First-principles data

reduced-density amorphous InGaZnO₄ (ρ = 5.24 g cm⁻³), Zn atom (bonded to 3 O; to 4 O without the defect; 2.48 Å from the defect) at an O vacancy (charge 0; the missing O was bonded to 1 Ga and 3 Zn; nearest metals Ga at 1.6 Å, Zn at 1.7 Å, Zn at 2.5 Å, Zn at 2.6 Å and Zn at 3.7 Å) / LAK on r²SCAN geometries (remark: such values missed their lab check; a learned potential made the glass) / QCC C_Q for Zn-67 52.9 MHz